Simulation summary

[HSE06 on r2SCAN geometries] amorphous oxide of Ga and Zn in the atomic ratio 1:5, O atom (bonded to 4 Zn; 3.16 Å from the defect) at an O vacancy (charge 0; the missing O was bonded to 1 Ga and 2 Zn; nearest metals Ga at 1.6 Å, Zn at 1.6 Å, Zn at 1.7 Å, Zn at 3.2 Å and Ga at 3.3 Å) (remark: such values missed their lab check; a learned potential made the glass): oxygen-17 quadrupolar coupling C_Q = 2.99 MHz
[DFT-r2SCAN] InGaZnO₄ in the amorphous state, O atom (bonded to 1 In, 1 Ga and 2 Zn; 3.18 Å from the defect) at an O vacancy (charge 0; the missing O was bonded to 1 Ga and 2 Zn; nearest metals Ga at 1.5 Å, Zn at 1.5 Å, Zn at 2.2 Å, Ga at 3.2 Å and Ga at 3.6 Å) (remark: such values missed their lab check; a learned potential made the glass): oxygen-17 quadrupolar coupling C_Q = 2.68 MHz, asymmetry parameter η of the electric field gradient tensor = 0.43